Zr3Al3C5 (#194), +2% axial strain in the [0001] direction by GGA-PBEsol => mean strain normal to the load axis -0.339 %
Mo3ReS6Se2 (#187), +1% axial strain in the [1-100] direction by PBE+D3(BJ) => mean strain normal to the load axis -0.200 %
ordered Hf0.2Zr0.8N (#87), -1.5% axial strain in the [001] direction by GGA-PBEsol => mean strain normal to the load axis 0.221 %
SrGaAl2Si (#164), -2% axial strain in the [1-100] direction by r²SCAN => mean strain normal to the load axis 0.686 %
ScGe2SbSe5 (#156), -3% axial strain in the [1-100] direction by rev-vdW-DF2 => mean strain normal to the load axis 0.822 %
KNbS3 (R3m), -1.5% uniaxial strain along [0001] by GGA-PBE => mean strain normal to the load axis 0.352 %
Co2Ni3Si10 (#166), +1% axial strain in the [0001] direction by GGA-PBEsol => mean strain normal to the load axis -0.239 %
CoAg2Al5 (#164), -0.8% axial strain in the [0001] direction by GGA-PBE => mean strain normal to the load axis 0.239 %
ordered InAs0.5P0.5 (#115), -2% axial strain in the [001] direction by GGA-PBE => mean strain normal to the load axis 0.725 %
trigonal selenium, +3% axial strain in the [11-20] direction by PBE+D3(BJ) => mean strain normal to the load axis -0.710 %
Ga3NO3 (#166), +1% axial strain in the [11-20] direction by GGA-PBE => mean strain normal to the load axis -0.267 %
palladium ditelluride (#164), +1% axial strain in the [1-100] direction by GGA-PBEsol => mean strain normal to the load axis -0.377 %
Fe6CoPt (#123), -1.2% axial strain in the [110] direction by GGA-PBE => mean strain normal to the load axis 0.451 %
Ge3Si11 (R3m), -0.5% uniaxial strain along [0001] by GGA-PBEsol => mean strain normal to the load axis 0.092 %
θ-CuGa2 (P4/mmm), +1.5% uniaxial strain along [110] by GGA-PBE => mean strain normal to the load axis -0.297 %
alpha-NiS (P63/mmc), -1% uniaxial strain along [1-100] by GGA-PBEsol => mean strain normal to the load axis 0.419 %
perovskite mercury titanate (#167), -1% axial strain in the [1-100] direction by GGA-PBEsol => mean strain normal to the load axis 0.356 %
ordered AlP0.5As0.5 (#160), -1.5% axial strain in the [0001] direction by GGA-PBE => mean strain normal to the load axis 0.319 %
HfZr2TiO8 (I-42m), -1.6% uniaxial strain along [001] by GGA-PBE => mean strain normal to the load axis 0.276 %
Cd6HgTe7 (R3m), -3% uniaxial strain along [0001] by GGA-PBE => mean strain normal to the load axis 0.858 %
ordered Ta1.5Nb1.5Ge (#155), +0.75% axial strain in the [0001] direction by GGA-PBEsol => mean strain normal to the load axis -0.268 %
Fe2PCl (#99), -2% axial strain in the [110] direction by rev-vdW-DF2 => mean strain normal to the load axis 0.414 %
AgCo7O8 (#166), +1.5% axial strain in the [0001] direction by GGA-PBE => mean strain normal to the load axis -0.712 %
tetragonal lanthanum dicarbide (#139), +1.6% axial strain in the [001] direction by GGA-PBEsol => mean strain normal to the load axis -0.178 %